First-principles data

amorphous In2O3, O atom (bonded to 3 In; 2.50 Å from the defect) at interstitial H (charge -1; as H on metal; nearest metals In at 1.8 Å, In at 2.0 Å, In at 3.1 Å, In at 3.2 Å and In at 3.2 Å); HSE06 on r2SCAN geometries (remark: such values missed their lab check; a learned potential made the glass; usually not the lowest form at this charge); ¹⁷O quadrupolar coupling constant C_Q: 4.25 MHz